Computed values

formula, symmetry, system, theory, remark, result
tetragonal rutile SnO2, -, "Mg incorporated on the Sn sublattice (Mg_Sn), spin state with total moment 2 μB for defect charge 0 and 1 μB for defect charge -1", r²SCAN, the spin is unsure; a lower electronic state was found; depends on the cell's size; such energies were too low in their lab check, "vertical transition energy for radiative electron capture, initial charge state 0 1.41 eV; vertical absorption energy for exciting a valence band electron to the defect at charge 0 0.37 eV"
DB_As (back bonds to 2 Ga + 1 Al) near the Al2O3/GaAs interface on the As-terminated (001) face of GaAs, -, "1.0 Å into the GaAs from interface 2, the lower As-terminated (001) face of GaAs against Al2O3, total charge 0, reaction: As-H + H′2 → As-H′ + HH′", r²SCAN, one path at one site in one model; not checked against measurements, "energy of the reaction's starting structure, taking the isolated uncharged passivated site plus H2 in vacuum as zero 0.32 eV; energy of the activated complex (ref. charge-neutral passivated site alone and free H2) 1.86 eV; energy of the reaction end point, taking the isolated charge-neutral passivated site plus H2(g) as zero 0.14 eV"
HfZrO4, #7, "H interstitial paired with La incorporated on the Hf sublattice (H_i–La_Hf), polar orthorhombic phase, Hf and Zr in alternate (001) planes, charge -1, spin 1/2, about C1 symmetry, nucleus: Zr with 7 O at 2.07 to 2.30 Å, with the most spin", PBEsol on HSE06 geometries, this charge is never the stable one, integrated spin magnetization in the atom's Voronoi volume 0.258 electrons
"CoCp(CO)2 adsorbed on hydroxylated β-Ga2O3(010), with 5.8 terminal OH and 5.8 bridging OH per nm²", -, "molecular adsorption, coverage 0.73 nm⁻²", r²SCAN+rVV10, -, sum of the net atomic Bader charges over the adsorbate 0.00 e; ΔE_vac on adsorption -0.28 eV
"hydroxylated α-cristobalite SiO2(101) (single silanols, 4.9 OH/nm²)", -, "reaction O-AlH2(NEtMe2)* + H2O → O-AlH(OH)(NEtMe2)* + H2 (co-reactant's ligand exchange; following O-H* + AlH3(NEtMe2) → O-AlH2(NEtMe2)* + H2; the grafted Al is bonded to one O of the surface), 1.63 nm² supercell", transition-state theory on rev-vdW-DF2//r²SCAN+rVV10, r2SCAN+rVV10 missed its lab check on barriers, lg(k/s⁻¹) for passage over the barrier from the adsorbed state at 300 °C 7.9; lg(k/s⁻¹) for passage over the barrier from the adsorbed state at 400 °C 8.5
gas-phase silylation MoHCp(CO)3 + Si2H6 → Mo(SiH3)Cp(CO)3 + SiH4, -, -, ωB97X-D3(BJ), -, "reaction entropy ΔS_r (298 K, 1 bar) -27.4 J/(mol K); zero-point energy difference (products minus reactants) 3.5 kJ/mol"
InGaZnO4 (amorphous), -, "Zn atom (bonded to 4 O; 3.80 Å from the defect) at an O vacancy holding one H (charge -1; as H on metal; the missing O was bonded to 3 In; nearest metals In at 1.7 Å, In at 1.8 Å, In at 2.2 Å, Zn at 3.1 Å and In at 3.2 Å)", LAK on r²SCAN geometries, "such values missed their lab check; a learned potential made the glass; it may ionize in a larger cell; metals trap two of the electrons, and in HSE06 such forms are almost never as stable as charge +1", ⁶⁷Zn NMR quadrupolar coupling parameter C_Q 20.0 MHz
surface reaction Al(CH3)3F(ads) + RuF4(ads) → Al(CH3)2F(ads) + Ru(CH3)F4(ads) on Al/Ru-terminated RuAl(110), -, -, harmonic transition-state theory on rev-vdW-DF2, this method missed its lab check on barriers; a bond is so stretched that an adsorbate may be little more than its pieces; the path may not begin at the reactant's pose; further bonds break past the saddle, "log10 of the forward rate constant in s⁻¹ at 200 °C, per site at unit coverages 2.2; log10 of the forward rate constant in s⁻¹ at 300 °C, per site at unit coverages 4.1; log10 of the forward rate constant in s⁻¹ at 400 °C, per site at unit coverages 5.5"
SiCl2 on the Si-terminated tetragonal WSi2(112) surface at an initial N coverage of 4.8 atoms/nm², -, surface cell area 1.24 nm², rev-vdW-DF2, the surface itself rearranges; the layer has a lower arrangement that the search missed, Bader net charge Q_ads -0.22 e; ΔΦ (after minus before adsorption) 0.27 eV; highest harmonic wavenumber of the adsorbate 487 cm^-1
amorphous phase of In-Ga-Zn-O with 2:1:3 cation stoichiometry, -, "Ga atom (bonded to 4 O; 3.81 Å from the defect) at interstitial H (charge -1; as a hydroxyl; nearest metals Zn at 2.5 Å, Zn at 2.6 Å, In at 2.8 Å, Ga at 3.0 Å and In at 3.2 Å)", LAK on r²SCAN geometries, "such values missed their lab check; a learned potential made the glass; it may ionize in a larger cell; metals trap two of the electrons, and in HSE06 such forms are almost never as stable as charge +1; includes a lasting rearrangement of the glass", ⁷¹Ga quadrupolar coupling constant C_Q 16.2 MHz
one Ne atom on free-standing pristine monolayer InSe, -, at the transition state for passing through, r²SCAN+rVV10, -, "distance to the membrane center plane 2.14 Å; Bader charge q on the Ne atom -0.11 e; nearest-neighbour Ne(guest)–In(sheet) separation 2.56 Å; nearest-neighbour Ne(guest)–Se(sheet) separation 2.61 Å; rim widening, average in-plane displacement of the nearest In atoms away from the permeant 0.16 Å; rim widening, average in-plane displacement of the nearest Se atoms away from the permeant 0.25 Å"
"BP:Se (F-43m, N_Se = 6.7×10²⁰ cm⁻³, 1.56% of P sites)", -, "regularly spaced neutral dopants, constrained to the pristine r2SCAN cell, no SO coupling", r²SCAN, not checked against measurements, "carrier group velocity at the Fermi surface divided by that of the pristine host band, corrected for the array's zone folding 0.98; unfolded spectral weight at the Fermi level 93 %; site-projected band weight on Se (Fermi surface) 2.9 %; projected weight of the undoped band on the atom to be replaced, at the Fermi surface 1.0 %"
amorphous In-Ga-Zn oxide (In:Ga:Zn = 3:2:1), -, "O atom (bonded to 2 In and 1 Zn; 3.47 Å from the defect) at interstitial H (charge -1; as a hydroxyl; nearest metals Ga at 2.3 Å, In at 2.3 Å, In at 2.6 Å, In at 2.9 Å and Ga at 2.9 Å)", r²SCAN, "not checked against measurements; a learned potential made the glass; it may ionize in a larger cell; metals trap two of the electrons, and in HSE06 such forms are almost never as stable as charge +1; without the cell's charged background, about 0.2 eV higher per unit of positive charge; with the core hole its sign may differ", initial-state ΔBE(O 1s) vs. the O mean in the defect-free film -0.27 eV; initial-state O 1s core-level shift (CLS) from the same atom's binding energy in the pristine structure -0.01 eV
monoclinic HfO2, -, "Al incorporated on the Hf sublattice paired with Al incorporated on the Hf sublattice (Al_Hf–Al_Hf), charge -1, spin 1/2, about C1 symmetry, nucleus: O with 1 Al at 1.92 Å and 1 Hf at 2.18 Å, with the most spin", DD-PBE0 on HSE06 geometries, this charge is never the stable one, ¹⁷O hyperfine coupling (A_xx + A_yy + A_zz)/3 -56.9 MHz; ¹⁷O dipolar hyperfine coupling T (A∥ = a_iso + 2T) -113 MHz; C_Q(¹⁷O) -12.5 MHz; integrated spin magnetization in the atom's Voronoi volume 0.737 electrons
bare α-Al2O3(0001), -, "C atom (in C5HF6O2; bonded to 3 F and C; one of 2 alike) of reacted hexafluoroacetylacetone (enol) (split into C5HF6O2 (on Al) and H (on O)), coverage 0.73 per nm²", r²SCAN ΔSCF on r²SCAN+rVV10 geometries, "not checked against measurements; other products may be lower; less sure, as electrons probably drifted into a level that the hole pulls down", "C 1s binding energy shift referenced to gas-phase 1,1,1,5,5,5-hexafluoro-2,4-pentanedione (C bonded to 3 F and C), mean over 2 such atoms -0.89 eV; final-state (screening) part of the C 1s shift (relative to C bonded to 3 F and C in gaseous Hhfac, a mean over 2 such atoms) -0.92 eV"
cubic Ir, #225, "freestanding 1.52-nm-diameter nanowire oriented along the [111] direction, 85 atoms/cell", RPBE on rescaled r²SCAN geometries, this method missed its lab check on elements' work functions, work function Φ 4.77 eV
cubic MgZn7Se8, #216, "Pd incorporated on the Zn sublattice (Pd_Zn), atomically ordered alloy, substitution at the 4b Wyckoff site, 4 neighbouring Se atoms, average site–Se distance 2.47 Å", r²SCAN, -, QTAIM charge of the Pd atom with the defect in the 0 charge state 0.31 e; QTAIM charge of the Pd atom with the defect in the -1 charge state 0.15 e
Ru(0001) (clean surface), -, "B atom (bonded to 3 C, and to 3 Ru of the surface) of intact adsorbed BMe3, θ = 0.99 nm⁻²", PBEsol ΔSCF on r²SCAN+rVV10 geometries, "its lab check passed, but had no case like this", B 1s core-level binding energy relative to E_F (calibrated against one experimental peak) 188.96 eV
4H-SiC, P63mc, "S on C's site next to interstitial C, on the hexagonal site of C, net spin 0 μB at charge +2 and 1 μB at charge +1", r²SCAN, "it has rearranged away from the named sites; the pair isn't bound at some charges; the carrier changes its orbital on the way; such barriers missed their lab check, and real ones can be far lower", classical hole capture barrier at charge +1 from the configuration coordinate diagram 0.00 eV
"zinc-blende ZnS(110) with H2S at 1:1 to the top-layer Zn, one third of it dissociated into SH and H", -, "etch step *Zn + *SH + HI(g) → *Zn-I + H2S(g) (HI turning SH into H2S), 1.22 nm² surface cell", HSE06-D3(BJ)//r²SCAN+rVV10, not checked against measurements; includes a rearrangement after desorption, product desorption energy -0.46 eV
AlSb, -, "La incorporated on the Al sublattice (La_Al), uncharged, La shifted off its lattice site, akin to an interstitial next to a vacancy, 1E20 defects per cm³", PBEsol (partly with r²SCAN force constants) + T-matrix and Boltzmann transport, the same calculation in r2SCAN missed its lab check, lattice thermal conductivity κ_L at 300 K in the mass-only approximation for defect scattering 23.7 W/m·K; κ_lat at 300 K with the defect modeled as a pure force-constant perturbation 14.0 W/m·K
decomposition of adsorbed Hf(NH)F4 to adsorbed HfF4 and adsorbed NH on Hf/N-terminated HfN(100), -, -, harmonic transition-state theory on optB88-vdW//rev-vdW-DF2, the same calculation in rev-vdW-DF2 missed its lab check on barriers, log₁₀ of the forward rate constant k_f (s⁻¹) at 200 °C -11.9; log₁₀ of the forward rate constant k_f (s⁻¹) at 300 °C -7.6; log₁₀ of the forward rate constant k_f (s⁻¹) at 400 °C -4.6; log10 of the backward rate constant in site⁻¹ s⁻¹ at 300 °C and unit coverages 8.6
bare wurtzite ZnO(10-10), -, "ordered monolayer of the carboxylic acid C13H26O2 (R-COOH → RCOO* + H*, R = dodecyl, H* on a surface anion), 3.98 molecules/nm², 2 per cell", optB88-vdW on rev-vdW-DF2 geometries, this kind of calculation missed its lab check; such changes were mostly too negative, coating-induced vacuum level shift without band bending -0.64 eV
single N atom inserted into amorphous TaC, -, "single periodic cell, energetically preferred site, surrounded by Ta at 2.09, 2.10, 2.21, 2.23, 2.45 Å, static energies without ZPE", RPBE on rescaled r²SCAN geometries, "not checked against measurements; the glass itself settled at a site, which makes this unsure; a cell of the glass isn't fully settled; a most stable site has a host atom moved to another place, and a lower one may have been missed; a learned potential made the glass", incorporation energy per atom at the most stable site (N2 gas reference) -1.73 eV
the aqueous oxidation of the Ge-Si bond of Ge(SiH3)(OH)2-SiH3 (a cluster model of SiGe) by H2O2, -, "6 further explicit waters, etchant at 1 mol/L, multistep oxidation", LC-ωPBE-D3(BJ)/SMD//B3LYP-D4, this method missed its lab check; ωB97M-V's barriers for Ge and SiGe are far above those from measured etch rates, decadic logarithm of the Eyring–Polanyi rate per bond in s⁻¹ at 25 °C with etchant at 1 mol dm⁻³ -5.7
monoclinic ZrO2, P21/c, "Nb on Zr's site, charge -1, spin 1, about C1 symmetry, nucleus: O with 3 Zr at 2.15 to 2.22 Å and 1 Nb at 2.28 Å, 2.28 Å from the atom with the most spin", HSE06, -, ¹⁷O hyperfine coupling (A_xx + A_yy + A_zz)/3 0.67 MHz; ¹⁷O dipolar hyperfine coupling T (A∥ = a_iso + 2T) 1.46 MHz; C_Q(¹⁷O) 0.42 MHz; EFG asymmetry parameter η 0.71; integrated spin magnetization in the atom's Voronoi volume 0.045 electrons; PAW-sphere p spin population of the atom 0.007 electrons
"Si(OEt)4 adsorbed on bare θ-TaN(0001), ending in Ta", -, "molecular adsorption, coverage 1.12 nm⁻²", r²SCAN+rVV10, "the surface is metastable, as it has a lower form; at best metastable, as a reacted form is lower in r2SCAN+rVV10", surface preparation energy (distortion to the adsorption geometry) 0.34 eV; E(adsorbate in adsorbed geometry) − E(relaxed free adsorbate) 4.22 eV; interaction energy of adsorbate and substrate frozen in their adsorbed geometries -7.41 eV; nonlocal vdW term of the adsorption energy -1.21 eV
AlN, -, "Ti incorporated on the Al sublattice (Ti_Al), charge -1, spin 1, about C3v symmetry, nucleus: N with 3 Al at 1.84 Å and 1 Ti at 2.22 Å, 2.22 Å from the atom with the most spin", r²SCAN on HSE06 geometries, -, e²Qq/h (¹⁴N) -0.13 MHz; integrated spin magnetization in the atom's Voronoi volume 0.047 electrons
AsGaIn≡As• near Al2O3 on As-terminated In0.5Ga0.5As(001), -, "1.4 Å into the In0.5Ga0.5As from interface 2, the lower As-terminated (001) face of In0.5Ga0.5As against Al2O3, total charge 0, reaction: As-H + H2O → As-OH + H2", RPBE + transition-state theory with a kT/h prefactor, "one path at one site in one model; an end point may not be fully relaxed; may include a change elsewhere in the stack; more than one step, with one saddle converged; not checked against measurements", base-10 logarithm of the reverse rate constant (s⁻¹) including zero-point energy at 125 °C 6.9; base-10 logarithm of the reverse rate constant (s⁻¹) including zero-point energy at 400 °C 9.6
hexagonal La2O3, #164, "H interstitial paired with Ge incorporated on the La sublattice (H_i–Ge_La), charge +2, C1 symmetry, local vibrational mode: the 3rd highest of 3 found about its light atoms, a bend or wag of H across its bond to O", RPBE at r²SCAN's lattice, -, harmonic frequency ω 790 cm^-1
H-terminated Si(100)-(2×1) (one H per dimer atom), -, "band of the N-C stretch of CH2 bonded to C and N (mixed with the rock of CH3 bonded to C; the higher in wavenumber of 2 such; one mode per cell) at the reacting site after the step Si-H* + Hf(NEt2)4 → Si-Hf(NEt2)3* + HNEt2, cell area 1.2 nm²", PBEsol, not checked against measurements; the product may have lower forms, IR intensity per cell from the dynamic dipole normal to the surface 8.4 km/mol
Si3Ge (P-4m2) doped with boron to 1.9×10²⁰ cm⁻³ (0.521% of the silicon sites), -, "ordered-alloy host, neutral dopant superlattice, 4 Si nearest neighbors, lattice fixed at the undoped r2SCAN value, -42m site, without SOC", r²SCAN, "not checked against measurements; another form is close in energy, and other methods may prefer it", "depth of the Fermi level below the VBM (pristine host, same hole density, compensating jellium) 0.124 eV"